Simulation summary

CdTe (space group F-43m), in shear on (110) along [001], other stresses relaxed by r²SCAN (remark: this method missed its lab check) → theoretical shear strength normalised by the shear modulus 0.250